First-principles data

[AM05] (010)-oriented Hg₂Zn₃S₂Te₃ surface in #44, 8.5-Å-thick slab (remark: doubtful: it includes the strain energy of another functional's geometry): surface energy = 0.2 J/m²